Calculated properties

- orthorhombic CsKMgPb in Ama2, Ba replacing K, sublattice concentration 1/8: DFT (PBEsol) substitution energy -0.33 eV
- Fe13In3 in Amm2: r2SCAN meta-GGA density of states within about 0.4 eV of the Fermi level 0.552 states/eV per atom, spin polarisation near the Fermi level -45.24 %, largest spin moment on one atom 2.843 μB
- rhombohedral Ba₂NiCu in R3m, (112̄0) surface, 6.4 Å thin film: HISS density of states within about 0.2 eV of the Fermi level 0.440 states/eV per atom
- monoclinic V₃Sn₅Ge in C2: BLYP density of states within about 0.4 eV of the Fermi level 0.687 states/eV per atom, spin polarisation near the Fermi level 8.85 %, largest spin moment on one atom 0.588 μB